First-principles data

We ran r2SCAN on tetragonal AgInS2 (-1.5% axial strain along [110] at fixed cross-section) and found that its direction-averaged hole mass mh (harmonic mean) is 0.357 m₀, its E_strain is 1.584 meV per atom and its uniaxial stress (tension positive) is -1.305 GPa. When AlGaN2 (P3m1, trigonal) (+1.2% uniaxial deformation along [0001]) is calculated with PBEsol, the direction-averaged hole mass mh (harmonic mean) is 0.592 m₀, the E_strain is 1.671 meV per atom and the uniaxial stress (tension positive) is 4.163 GPa. When C4H8N2O2Se (P-1, triclinic) is calculated with rVV10 (remark: doubtful), the direction-averaged hole mass mh (harmonic mean) is 3.346 m₀. We ran rVV10 on BrCd2I11Pb4 (Pm, monoclinic) and found that its direction-averaged hole mass mh (harmonic mean) is 0.726 m₀, its arithmetic mean of the Voigt and Reuss shear moduli is 7.44 GPa, its Young's modulus E in the Hill approximation is 19.60 GPa and its Voigt-Reuss-Hill Poisson ratio ν_VRH is 0.318.